r2SCAN+rVV10 run on metal-ferroelectric-metal stack of (001)-oriented P4mm BaTiO3 and Cr(001) electrodes at zero bias, single-domain TiO2-terminated slab, 17 cation layers thick, bcc Cr constrained to the slab's in-plane lattice, abrupt contacts (remark: not checked against measurements; carriers spilled into the film in r2SCAN+rVV10, so barriers and fields reflect a pinned band edge, not the interface) finished: thickness-direction zero-field polarization of the structure midway through the film = 24.9 μC cm⁻²
rev-vdW-DF2 run on sublimation 1/2 Al2(C4H7O3)2(Me)4(s) → AlC6H13O3(g) (C4H7O3 has SMILES COC(=O)C(C)[O-]), hypothetical molecular crystal isostructural with its gallium counterpart, space group P21/c, 2 formula units per primitive cell (remark: this method missed its lab check on differences between like compounds; this functional's sublimation energies depend on the pseudopotentials) finished: energy of sublimation in the static-lattice approximation = 142.3 kJ/mol, molar sublimation enthalpy Δ_subH_m(298 K) = 135.2 kJ/mol